Computed values

Task: estimate the SG4 result for orthorhombic TiVRuSi₂ (titanium vanadium ruthenium silicide) [#26].
Answer: formation energy -0.72 eV/atom

Q: What does DFT (PBEsol) give for Ta4AlGe [I422]?
A: The bulk modulus is 204 GPa.

Q: What does rev-vdW-DF2 give for iodine incorporated on the sulfur sublattice in hexagonal WSSe [#187] (1 in 8)?
A: The substitution energy is 2.30 eV.

Task: estimate the WC result for the (110) surface plane of tetragonal Nb₃Au intermetallic [#123] (11.9 Å film) (remark: doubtful: it includes the strain energy of another functional's geometry).
Answer: surface energy 2.09 J/m2

Q: What does HSE06 hybrid DFT give for rhombohedral ScAlInGaO₆ [#146] (remark: doubtful: it includes the strain energy of another functional's geometry)?
A: The energy of mixing from ScIn2GaO6 and ScAl2GaO6 in the R3 structure is -1.265 meV/atom.

Q: What does HSE06 hybrid DFT give for a neutral selenium-on-tellurium antisite defect (site 1 of 2) in monoclinic Ge₄SeTe₃ [#8] (24-atom cell, from the pure elements) (remark: doubtful: it includes the strain energy of another functional's geometry)?
A: The formation energy is -0.11 eV.

Task: estimate the SevenNet-0 (machine-learned potential) result for MgCd3Pt6Si2 [R3m].
Answer: shear modulus (Hill average) 23.79 GPa, Young's modulus (Hill average) 67.88 GPa, highest zone-centre vibration of the computed cell 333.3 cm⁻¹, energy of mixing from Mg2Pt3Si and Cd2Pt3Si in the R-3m structure -5.155 meV/atom, Poisson's ratio (Hill average) 0.426 and longitudinal speed of sound in a polycrystal 3.769 km/s

Task: estimate the PET-MAD-S 1.6 (machine-learned potential) result for monoclinic YPd intermetallic [#11].
Answer: volume 22.4 Å³/atom

Task: estimate the DFT (PBEsol) result for the (001) surface of NaRhF6 [Fm-3m] (8.3 Å film).
Answer: work function 7.77 eV

Task: estimate the r2SCAN meta-GGA result for the (001) surface plane of monoclinic ScGa₂AlO₆ (scandium gallium aluminum oxide) [#15] (5.2 Å film).
Answer: ionization energy 7.30 eV

Task: estimate the r2SCAN+D4 result for a neutral indium vacancy (site 2 of 2) in rhombohedral In₂Ga₂S₃Se [#160] (32-atom cell) (remark: doubtful: the moment doesn't fit the electron count, so bands are partly filled on this k-mesh).
Answer: net spin moment of the cell 0.895 μB and largest spin moment on one atom 0.205 μB

Q: What does DFT (PBEsol) give for a slab model of the (001) surface of La₃Pt₃P₂ (lanthanum platinum phosphide) (about 8 Å thick (on the ordered crystal's own axes), with Pd for the outermost Pt)?
A: The density of states within about 0.2 eV of the Fermi level is 0.544 states/eV per atom.

Task: estimate the DFT-LDA result for cadmium incorporated on the indium sublattice (site 2 of 3) in orthorhombic In₃Ga₂Al₃As₈ (indium gallium aluminum arsenide) [#16] (1 in 6).
Answer: calculated widest gap near the Fermi level 0.454 eV and calculated gap between filled and empty levels 0.000 eV

Task: estimate the rVV10 result for a two-dimensional crystal of monoclinic V₂CdBr₆ (vanadium cadmium bromide) [#12] (2 layers) (remark: not the ground state).
Answer: cleavage energy 0.28 J/m2

Q: What does DFT (PBEsol) give for molybdenum incorporated on the aluminum sublattice in B1 AlN (1 in 27)?
A: The calculated gap between filled and empty levels is 0.739 eV.

Task: estimate the PET-OMat-S (machine-learned potential) result for the (112̄0) surface plane of rhombohedral Sc₄PtNi₂Au intermetallic [#166] (6.8 Å film).
Answer: surface energy 1.14 J/m2

Q: What does HSE06 hybrid DFT give for monoclinic Ga₆AlAs₄Sb₃ [#8]?
A: The calculated gap between filled and empty levels is 0.130 eV.

Task: estimate the HISS result for Sn4GeS4Se6 [Cm].
Answer: calculated band gap 1.31 eV

Task: estimate the r2SCAN meta-GGA result for the (111) surface plane of cubic Zr₂Ir₆B (zirconium iridium boride) [#225] (4.6 Å film).
Answer: work function 4.88 eV

Q: What does HSE06 hybrid DFT give for the (010) surface plane of orthorhombic SrCaPdGa intermetallic [#38] (10.9 Å film)?
A: The work function is 2.95 eV.

Task: estimate the rMS-RPBEl result for a neutral gallium vacancy in tetragonal AgGaAl₅ intermetallic [#123] (28-atom cell).
Answer: density of states within about 0.4 eV of the Fermi level 0.436 states/eV per atom

Task: estimate the r2SCAN meta-GGA result for Ti2Co3Al [Cmmm].
Answer: net magnetic moment 0.33 μB/atom

Q: What does vdW-DF-C09 give for the (001) surface of Pt2Ni [I41/amd] (11.4 Å film)?
A: The net magnetic moment is 0.49 μB/atom.

Task: estimate the HISS result for Tl substituting for In in wolframite InTaO4 [P2/c] (25% Tl).
Answer: calculated widest gap near the Fermi level 5.538 eV and calculated gap between filled and empty levels 5.538 eV